First-principles data

crystal & space group & method & direct-exciton E$_{B}$ with ionic screening included [eV] & direct exciton radius a$_{X}$ (lattice polarisation included) [angstrom] \\
\hline
As1 B1 O4 Zn4 & I$\bar{4}$ & Pollmann-Büttner model on r2SCAN, with the ions' screening & 0.0059 & 58.4 \\
cubic CsK$_{2}$Sb & - & Pollmann-Büttner model on r2SCAN+rVV10, with the ions' screening & 0.0201 & 28.8 \\
B1 Li1 S2 & I$\bar{4}$2d & Pollmann-Büttner model on r2SCAN, with the ions' screening & 0.0724 & 13.2 \\